Computed values

| crystal | symmetry | method | result |
|---|---|---|---|
| orthorhombic Ga4Te3 | Pnnm, #58 | r2SCAN's bands fitted to HSE06's (with spin-orbit coupling) | band gap of the bands used, in HSE06 with spin-orbit coupling 0.56 eV |
| tetragonal Ag2GaAlS4 | I-4, #82 | hybrid DFT (HSE06) | computed band gap 2.70 eV |